Simulation summary

crystal & case & theory & remark & N–host nearest-neighbor distance [Å] & CN of N \\
\hline
additional N atom in a-Ta50Si20N30 & lowest-energy site, averaged over cells & r2SCAN & a learned potential made the glass & 1.92 & 4.3 \\